Simulation summary

We ran HSE06 on SrLaGaO4 in I4mm and found that its computed band gap is 4.78 eV.